First-principles data

Compound & Symmetry & System & Theory & Result \\
\hline
MgScZnPt & P4mm & - & rSCAN & electronic DOS in a window of about ±0.2 eV centered on the Fermi energy 0.490 states/eV per atom \\
ZnN & F-43m & using the CoN cell parameters & HSE06 hybrid DFT & electronic DOS in a window of about ±0.2 eV centered on the Fermi energy 0.497 states/eV per atom; ⟨v_F⟩ 6.597 10⁵ m/s \\